Calculated properties

| Formula | Symmetry | Case | Method | Remark | Result |
|---|---|---|---|---|---|
| SnO2 | P42/mnm, no. 136 | at the lattice parameters of PbO2 | DFT-PBE | - | mean distance to the nearest neighbour 2.192 Å; mean distance from the Sn site to its 6 nearest neighbours 2.208 Å |
| MgSiO3 | C2/m | +3% biaxial strain in the (100) plane, other dimensions held | DFT (LDA) | - | mean distance to the nearest neighbour 1.719 Å; shortest distance from Si to its first shell of neighbours 1.608 Å; longest distance from Si to its first shell of neighbours 1.721 Å |
| LiAgP2S6 | C2, no. 5 | -1.5% (010) biaxial strain, out-of-plane dimension fixed | DFT-PBEsol | - | mean distance to the nearest neighbour 2.142 Å; shortest distance from Ag to its first shell of neighbours 2.579 Å; longest distance from Ag to its first shell of neighbours 2.581 Å |
| NbWTe4 | - | nanosheet, under an in-plane biaxial strain of +3% | DFT-PBE | - | mean distance to the nearest neighbour 2.771 Å; height between the outermost atoms 3.710 Å; shortest distance from Te to its first shell of neighbours 2.749 Å; longest distance from Te to its first shell of neighbours 2.854 Å |
| Zn4Ta2O9 | P-3c1, no. 165 | +1% biaxial strain parallel to (10-10) | DFT (LDA) | doubtful: the result may have an error that comes from the set-up or the analysis | mean distance to the nearest neighbour 1.938 Å |
| CuSbS2 | Pnma | +1.8% shear strain between [100] and [001] | DFT-PBEsol | - | mean distance to the nearest neighbour 2.321 Å; shortest distance from S to its first shell of neighbours 2.256 Å; longest distance from S to its first shell of neighbours 2.484 Å |
| Pb4S3Se | R-3m, no. 166 | strained +1.5% in shear between [1-100] and [0001] | DFT-PBE | - | mean distance to the nearest neighbour 3.009 Å; shortest distance from S to its first shell of neighbours 2.998 Å; longest distance from S to its first shell of neighbours 3.033 Å |
| WMo3N4 | P-6m2, no. 187 | strained +2.25% in shear between [11-20] and [1-100] | DFT-PBE | - | mean distance to the nearest neighbour 2.154 Å; shortest distance from N to its first shell of neighbours 2.131 Å; longest distance from N to its first shell of neighbours 2.261 Å |
| ZrAs2 | Pnma, no. 62 | strained +4.5% in shear between [100] and [010] | DFT-r2SCAN | - | mean distance to the nearest neighbour 2.678 Å; shortest distance from Zr to its first shell of neighbours 2.756 Å; longest distance from Zr to its first shell of neighbours 2.977 Å |
| WMo3S8 | P-6m2, no. 187 | +2% (0001) biaxial strain, out-of-plane dimension fixed | PBE+D3(BJ) | - | mean distance to the nearest neighbour 2.416 Å; shortest distance from Mo to its first shell of neighbours 2.415 Å; longest distance from Mo to its first shell of neighbours 2.415 Å |
| BN | P-6m2, no. 187 | +4.5% (0001) biaxial strain, out-of-plane dimension fixed | r²SCAN+rVV10 | - | mean distance to the nearest neighbour 1.510 Å; shortest distance from N to its first shell of neighbours 1.510 Å; longest distance from N to its first shell of neighbours 1.510 Å |
| B2 VRu | - | +2% (001) biaxial strain, out-of-plane dimension fixed | DFT (LDA) | - | mean distance to the nearest neighbour 2.590 Å; shortest distance from Ru to its first shell of neighbours 2.590 Å; longest distance from Ru to its first shell of neighbours 2.590 Å |